Computed values

GGA-PBEsol run on (001) NdTeCl surface in P4/nmm, no. 129, 8.0 Å film finished: E_surf = 0.45 J m-2
HSE06 hybrid DFT run on Ni4Nb3Ti in I4mm, no. 107 finished: DOS within ~0.4 eV of EF = 0.420 states/eV per atom, formation energy referenced to the P4/nmm phases of TiNi and NbNi = -41.52 meV per atom